DFT results

Compound  Symmetry  System  Method  Remark  Result
Y₆CSe₅  #12  -  r2SCAN  -  heat of formation -1.88 eV per atom
CdHg3Te4  R3m  (11-20) surface, 4.6 Å film  HISS  -  ionization potential (IP) 5.75 eV
Ba2SrAu  P4/mmm  neutral Au interstitial, 32-atom cell  optB88-vdW  -  density of electronic states g(E) within roughly 0.4 eV on either side of the Fermi level 0.993 states/eV per atom
ordered IrAsTe₀.₂₅Se₀.₇₅  #146  -  PBEsol  -  heat of formation -0.51 eV per atom
KAg₃ZrSe₄  #215  -  PBEsol  -  VRH Poisson's ratio 0.455
ordered TiTa₀.₅Nb₀.₅C₂  #99  (110)-oriented surface, 6.6 Å thick layer  r2SCAN  -  work function Φ 3.73 eV
ordered AlTa₀.₅Nb₀.₅O₄  #5  -  r2SCAN  -  unit-cell edge length a 6.308 Å; b-axis lattice constant 10.10 Å; cell length c 4.697 Å
YAgAl₄Ge₂  #166  -  LDA  doubtful: it includes the strain energy of another functional's geometry  heat of formation -0.32 eV per atom
RhCo₅Ni  #160  (112̄0)-oriented surface, 6.3 Å thick layer  N12  -  net magnetization 1.37 μ_B/atom
EuHg  #221  neutral vacant europium site, 32 atoms/cell  r2SCAN  -  near-E_F spin polarization 68.84 %; cell spin magnetic moment 107.6 μB; maximum site-projected spin moment 6.959 μB
NbW₂S₃Te₃  #8  2D slab, 2 ML  r2SCAN  doubtful  work function Φ 5.00 eV
LiBaSr₃Bi₃O₁₂  #166  -  HSE06  -  heat of formation -1.79 eV per atom